Calculated properties

We ran rev-vdW-DF2//r2SCAN+rVV10 on the reaction GeCl4 → GeCl3* + Cl* on bare Si0.5Ge0.5(100), with buckled dimers (p(2×2)) (1.22 nm² cell) (remark: r2SCAN+rVV10 missed its lab check on barriers; a lower path may exist; one random arrangement of the alloy) and found that its E_TS − E_IS, with the adsorbed state as initial state (IS) is 0.18 eV and its E_TS − E(separated reactants) is -0.27 eV. When the reaction MoOCl4 → MoOCl3* + Cl* at a full inhibitor layer of butylphosphonic acid (bound by BuPO3H2 → PC4H10O3* + ½ H2; 5.6 per nm²), less one molecule per cell, on bare TiN(100) surface (surface cell area 1.78 nm²) is calculated with rev-vdW-DF2//r2SCAN+rVV10 (remark: not checked against measurements; from a constrained structure, not a true saddle; its electronic state is in doubt; the adsorbed precursor is ionized, so this holds only at about one per cell), the E_TS − E_IS, with the adsorbed state as initial state (IS) is 0.80 eV. When the reaction SiH3Cl(g) → SiH3* + Cl* (dissociative adsorption; SiH3 goes to the Si rest atom and Cl to the Si adatom) at an adatom and the nearest rest atom (bare Si and bare Si) on clean Si(111)-2×2 with adatoms (cell area 1.54 nm²) is calculated with RPBE//r2SCAN+rVV10 (remark: r2SCAN+rVV10 missed its lab check on barriers), the E(TS) − E(adsorbed reactants) is 0.17 eV, the relative energy of the TS (separated reactants = 0) is 0.33 eV, the barrier ΔE‡ to the back reaction is 1.83 eV and the overall kinetic barrier (largest E_later − E_earlier over all pairs of states) is 0.33 eV. We ran RPBE//r2SCAN+rVV10 on the reaction C11H19O2* + H2O → Hthd + OH* at a full inhibitor layer of 2,2,6,6-tetramethyl-3,5-heptanedione (enol) (bound by Hthd → C11H19O2* + ½ H2; 1.3 per nm²) on bare Cu(111) (1.48 nm² cell) (remark: r2SCAN+rVV10 missed its lab check on layers' densities and losses; includes a rearrangement of the surface) and found that its E_TS − E_IS, with the adsorbed state as initial state (IS) is 0.04 eV. We ran ωB97M-V//r2SCAN+rVV10 on the etch step (*O)3Si(OH) + HF(g) + HF(g) → (*O)2SiF(OH) + *OH + HF(g) (HF breaking the Si-O back bond, with a second HF as the proton's relay) on a-SiO₂, surface OH number density = 4.1 per nm² (initial first coordination shell of one Si: four O neighbors at 1.59, 1.61, 1.64, 1.65 Å, in-plane cell area 1.45 nm²) (remark: r2SCAN+rVV10 missed its lab check on barriers; one patch of a glass that a learned potential made; one site of one small amorphous model; the saddle covers only part of the step; the surface is metastable, as it has a lower form) and found that its forward activation barrier starting from the adsorbed reactant is 1.16 eV, its transition-state energy vs. reactants at infinite separation is 0.03 eV and its reverse barrier from the adsorbed products is 0.49 eV. When the reaction O-H* + HfCp(NMe2)3 → O-Hf(C5H5)(NMe2)2* + HNMe2 (HfCp(NMe2)3 = (cyclopentadienyl)tris(dimethylamido)hafnium) on hydroxylated (-111) surface of monoclinic ZrO₂, with 4.5 bridging OH groups per nm² (surface cell area 1.33 nm²) is calculated with optB88-vdW//r2SCAN+rVV10 (remark: r2SCAN+rVV10 missed its lab check on barriers; a lower, reacted state exists; includes a rearrangement of the surface), the E_TS − E_IS, with the adsorbed state as initial state (IS) is 0.07 eV. When the reaction Si-O + H2O → Si-OH + H-O of one molecule with one Si-O bond in Y₂Si₂O₇ glass (attack at Si 4-fold coordinated by O, leaving O linked to 2 Si and 1 Y at 128° and 139° to the reacting bond, one 1.7 Å bond chosen for low product energy) is calculated with PBE0-D3(BJ) on r2SCAN+rVV10 geometries (remark: barely checked against measurements; a learned potential made the glass; other bonds change too; probably about 0.2 eV too low, to judge by coupled cluster on molecules; the search is unsure in glasses with a metal; the highest of 3 saddles; the H passes by way of another atom; includes the molecule's move from another atom, where it may react more easily), the ΔE‡ relative to the molecule's lowest minimum beside the bond is 1.52 eV. We ran HSE06-D3(BJ)//r2SCAN+rVV10 on the reaction C4H10O3P* + H2 → BuPO3H2 + H* at a full inhibitor layer of butylphosphonic acid (bound by BuPO3H2 + OH* → PC4H10O3* + H2O; 3.3 per nm²) on non-crystalline HfO₂ with 6.7 surface OH groups per square nanometer (surface cell area 1.19 nm²) (remark: r2SCAN+rVV10 missed its lab check on layers' densities and losses; one patch of a glass that a learned potential made) and found that its E_TS − E_IS, with the adsorbed state as initial state (IS) is 1.80 eV, its E_TS − E(separated reactants) is 1.77 eV and its ΔE, separated reactants → separated products is 3.72 eV. We ran r2SCAN+rVV10 on the etch step HCl(g) → Cl (on 1 Ti) + H (on 1 O) (HCl splitting its H-Cl bond, starting over Ti and O) on bare anatase TiO2(101) (1.16 nm² cell) (remark: not checked against measurements) and found that its forward activation barrier starting from the adsorbed reactant is 0.02 eV, its transition-state energy vs. reactants at infinite separation is -0.56 eV and its activation barrier in the reverse direction is 0.51 eV. We ran HSE06-D3(BJ)//r2SCAN+rVV10 on the reaction SiH4(g) → SiH3* + H* (dissociative adsorption; SiH3 goes to the Ga adatom and H to the Ga rest atom) at an adatom and the nearest rest atom (bare Ga and bare Ga) on clean Ga-adatom GaN(0001)-(2×2) surface (1.05 nm² supercell) (remark: r2SCAN+rVV10 missed its lab check on barriers; other bonds change too) and found that its surface reaction barrier from the adsorbed reactant, E_act is 0.31 eV, its saddle-point energy relative to the separated reactants is -0.35 eV and its overall kinetic barrier (largest cumulative energy climb between any state and a later one) is 0.31 eV. We ran r2SCAN+rVV10 on the reaction AsH3(g) → AsH2* + H* (dissociative adsorption) at the two atoms of one dimer (bare Si and bare Si) on uncovered Si₀.₇₅Ge₀.₂₅(001) growth surface with 2×1 surface symmetry (2.41 nm² supercell) (remark: this method missed its lab check on barriers; one random arrangement of the alloy) and found that its surface reaction barrier from the adsorbed reactant, E_act is 0.61 eV, its saddle-point energy relative to the separated reactants is -0.38 eV and its ΔE‡_rev is 2.09 eV. We ran r2SCAN+rVV10 on the reaction C5H9O2* + H* → C4H10 + CO2* at a full inhibitor layer of pivalic acid (bound by tBuCOOH + NH2* → C5H9O2* + NH3; 3.4 per nm²) on a-Si₃N₄ with 4.3 NH₂/nm² and 4.3 NH/nm² (surface cell area 1.16 nm²) (remark: this method missed its lab check on layers' densities and losses; a higher saddle may lie on the way; an unconfirmed saddle; its edge-sharing tetrahedra may be unusually reactive; one patch of a glass that a learned potential made; the product isn't quite the equation's; the saddle may be that of another motion; the slab has a lower form) and found that its activation barrier is 4.20 eV. We ran r2SCAN+rVV10 on the ligand transfer F* + SiCl(CH3)3 → Cl* + SiF(CH3)3, which hands Cl to a top Hf atom (originally bonded to 6 F) on HfF4(100) (1.52 nm² cell) (remark: this method missed its lab check on barriers) and found that its forward activation barrier starting from the adsorbed reactant is 1.00 eV, its transition-state energy vs. reactants at infinite separation is -0.13 eV, its reverse barrier from the adsorbed products is 1.00 eV and its overall activation barrier including product desorption (maximum energy increase from any state to a subsequent one) is 1.00 eV. When the etch step *ZnF2 + HF(g) → *ZnF2-F + H (on 1 O) (HF splitting its H-F bond) on fluorinated (10-10) facet of wurtzite-phase ZnO carrying 11.9 F per square nanometre (1.34 nm² supercell) is calculated with r2SCAN+rVV10 (remark: not checked against measurements; no saddle was found; the barrier from the intact adsorbed state is unknown; the surface is metastable, as it has a lower form), the activation barrier from the start of the path is 0.00 eV. When the etch step *WO2 + *Cl → WO2Cl(g) (the W is an adatom, and takes Cl from the terrace) on W(110) with 3.5 Cl/nm² on the terrace (1.13 nm² supercell) is calculated with r2SCAN+rVV10 (remark: not checked against measurements; a higher saddle may lie on the way), the activation energy is 0.96 eV and the reverse barrier from the adsorbed products is 0.47 eV. We ran HSE06-D3(BJ)//r2SCAN+rVV10 with a ωB97M-V cluster correction on the reaction Ge2H6(g) → GeH3* + GeH3* (dissociative adsorption) at two bonded surface atoms (bare Ge and bare Ge) on otherwise H-covered Ge(110) (1.36 nm² cell) (remark: r2SCAN+rVV10 missed its lab check on barriers) and found that its surface reaction barrier from the adsorbed reactant, E_act is 0.95 eV, its saddle-point energy relative to the separated reactants is 0.42 eV and its overall kinetic barrier (largest cumulative energy climb between any state and a later one) is 0.95 eV.